First-principles data

[PBEsol] Hf2MoPd in No. 225: volume = 17.4 Å³ per atom
[r2SCAN+D3(BJ)] TaMo2Se6 in No. 8, nanosheet, 2 layers: mean distance to the nearest neighbour = 2.536 Å, height between the outermost atoms = 9.735 Å, mean spacing of the layers = 6.381 Å
[PBEsol] Pb4CdS5 in No. 87: elastic Debye temperature = 221.7 K
[r²SCAN] (100)-oriented Sr2CoTcO6 surface in No. 87, 10.9 Å film (remark: not the ground state): surface energy = 0.95 J/m²